Computed values

dimagnesium iron hexahydride (Fm-3m, no. 225) by r2SCAN → electron Frohlich coupling 2.38, electron polaron binding 130 meV, electron polaron mass 1.6 m_e, mean longitudinal polar phonon 53 meV
potassium pentafluorobismuthate(III) (Pnma, no. 62) by r2SCAN → electron Frohlich coupling 6.10, hole Frohlich coupling 14.4, mean longitudinal polar phonon 43 meV
disodium trititanate (P2_1/m, no. 11) by r2SCAN → electron Frohlich coupling 8.02, mean longitudinal polar phonon 72 meV
NH4BAsO4F (Cc, no. 9) by r²SCAN+rVV10 and r²SCAN → electron Frohlich coupling 2.44, electron polaron binding 190 meV, electron polaron mass 1.0 m_e, mean longitudinal polar phonon 76 meV
AgInP2Se6 (P-31c, no. 163) by r²SCAN+rVV10 and r²SCAN → electron Frohlich coupling 0.611, electron polaron binding 11 meV, electron polaron mass 0.23 m_e, hole Frohlich coupling 1.66, hole polaron binding 30 meV, hole polaron mass 1.9 m_e
InAl3(BO3)4 (R32) by r2SCAN → electron Frohlich coupling 2.18, electron polaron binding 178 meV, electron polaron mass 0.88 m_e, hole Frohlich coupling 10.3, mean longitudinal polar phonon 80 meV
Ge3TeSe2 (P3m1, no. 156) by r²SCAN+rVV10 and r²SCAN → electron Frohlich coupling 0.309, electron polaron binding 6.5 meV, hole Frohlich coupling 0.281, hole polaron binding 5.8 meV, hole polaron mass 0.28 m_e, mean longitudinal polar phonon 21 meV
dirubidium disulfide (P-62m, no. 189) by r²SCAN+rVV10 and r²SCAN → electron Frohlich coupling 2.96, electron polaron binding 66 meV, electron polaron mass 1.2 m_e, hole Frohlich coupling 6.45, mean longitudinal polar phonon 21 meV